| Crystal | Space group | System | Method | Result |
|---|---|---|---|---|
| SrCaAuAl | Amm2 | (110) surface, 6.2 Å film | r²SCAN | near-Fermi-level density of states (DOS, window half-width ≈ 0.2 eV) 0.788 states/eV per atom |
| Cu$_2$PtMn | I4/mmm, no. 139 | - | PBEsol | near-Fermi-level density of states (DOS, window half-width ≈ 0.2 eV) 0.414 states/eV per atom; average Fermi velocity 5.787 10⁵ m/s; degree of spin polarisation around E$_F$ -13.12 %; arithmetic mean of the Voigt and Reuss shear moduli 69.57 GPa; modulus of elasticity (Hill average) 185.1 GPa; c$_{11}$ 239.0 GPa |
| NiSe | P4$_2$/mnm, no. 136 | - | MS0 | near-Fermi-level density of states (DOS, window half-width ≈ 0.2 eV) 0.691 states/eV per atom |
| W4Mo4Cr | Fmmm | (010) surface, 14.0 Å film | vdW-DF-C09 | near-Fermi-level density of states (DOS, window half-width ≈ 0.2 eV) 0.708 states/eV per atom |
| TiAlN | I-4m2 | (100) surface, 8.3 Å film | PBEsol | near-Fermi-level density of states (DOS, window half-width ≈ 0.2 eV) 0.636 states/eV per atom |
| Al$_2$Mo(001) slab | Cmcm, no. 63 | 5.5 Å thick layer | HISS | near-Fermi-level density of states (DOS, window half-width ≈ 0.2 eV) 0.587 states/eV per atom |
| CuCo$_2$Ti$_3$(110) slab | P4/mmm, no. 123 | 4.2 Å thick layer | SOGGA | near-Fermi-level density of states (DOS, window half-width ≈ 0.2 eV) 1.053 states/eV per atom; maximum site-projected spin moment 0.000 μ_B |
| AgUCsSe$_3$(110) slab | Cmcm, no. 63 | 8.1 Å thick layer | PBEsol | near-Fermi-level density of states (DOS, window half-width ≈ 0.2 eV) 0.973 states/eV per atom; degree of spin polarisation around E$_F$ 100 %; maximum site-projected spin moment 1.875 μ_B |